Computed values

At the harmonic transition-state theory on optB88-vdW//rev-vdW-DF2 level, the reaction CFO* → CF* + O* on Mo(110) (remark: the same calculation in rev-vdW-DF2 missed its lab check on barriers) shows a base-10 logarithm of the forward reaction rate constant in s⁻¹ at 200 °C of 9.9, a base-10 logarithm of the forward reaction rate constant in s⁻¹ at 300 °C of 10.4, a base-10 logarithm of the forward reaction rate constant in s⁻¹ at 400 °C of 10.8 and a 300 °C reverse rate constant per site at unit coverages, log10(k/s⁻¹) of -3.6. At the harmonic transition-state theory on rev-vdW-DF2 level, the reaction cyclo[C(CC)CCC(CH3)(O)CHCH]* → CH3C(O)CHCHC(CC)CC* on Ru(10-11) (remark: this method missed its lab check on barriers) shows a base-10 logarithm of the forward reaction rate constant in s⁻¹ at 200 °C of 4.8, a base-10 logarithm of the forward reaction rate constant in s⁻¹ at 300 °C of 6.3, a base-10 logarithm of the forward reaction rate constant in s⁻¹ at 400 °C of 7.4 and a log10 of the reverse rate constant in s⁻¹ at 300 °C of 2.3. According to harmonic transition-state theory on RPBE//rev-vdW-DF2, the reaction Rh(EtCp)(cod)* → Rh(cyclo[C(CHCH3)CHCHCHCH])(cod)* + H* on Rh(111) (cod: 1,5-cyclooctadiene) (remark: the reactant is unbound in this method, so this means little) has a base-10 logarithm of the forward reaction rate constant in s⁻¹ at 200 °C of 6.6, a base-10 logarithm of the forward reaction rate constant in s⁻¹ at 300 °C of 7.6 and a base-10 logarithm of the forward reaction rate constant in s⁻¹ at 400 °C of 8.4. According to harmonic transition-state theory on rev-vdW-DF2, *CH₃CH₂OH → *CH₃CHOH + *H over W(110) (remark: this method missed its lab check on barriers) has a base-10 logarithm of the forward reaction rate constant in s⁻¹ at 200 °C of 6.6, a base-10 logarithm of the forward reaction rate constant in s⁻¹ at 300 °C of 7.6, a base-10 logarithm of the forward reaction rate constant in s⁻¹ at 400 °C of 8.3, a 300 °C reverse rate constant per site at unit coverages, log10(k/s⁻¹) of 2.8 and a log₁₀ of the surface reaction probability per collision from the gas phase at 300 °C of -0.8. According to harmonic transition-state theory on optB88-vdW//rev-vdW-DF2, the surface reaction CCHCH₂CCCHC_ads → CHCCCH₂CHC_ads + C_ads over Ir(111) (remark: the same calculation in rev-vdW-DF2 missed its lab check on barriers) has a base-10 logarithm of the forward reaction rate constant in s⁻¹ at 200 °C of -1.4, a base-10 logarithm of the forward reaction rate constant in s⁻¹ at 300 °C of 1.1, a base-10 logarithm of the forward reaction rate constant in s⁻¹ at 400 °C of 3.0 and a 300 °C reverse rate constant per site at unit coverages, log10(k/s⁻¹) of 1.7. According to harmonic transition-state theory on RPBE//rev-vdW-DF2, the reaction RhCp(CO)2* → Rh(cyclo[CCHCHCHCH])(CO)2* + H* on Si-terminated MnP-type RhSi(011) (axes b < a < c) has a base-10 logarithm of the forward reaction rate constant in s⁻¹ at 200 °C of -2.2, a base-10 logarithm of the forward reaction rate constant in s⁻¹ at 300 °C of 0.4, a base-10 logarithm of the forward reaction rate constant in s⁻¹ at 400 °C of 2.3, a 300 °C reverse rate constant per site at unit coverages, log10(k/s⁻¹) of -1.5 and a log₁₀ of the surface reaction probability per collision from the gas phase at 300 °C of -14.4.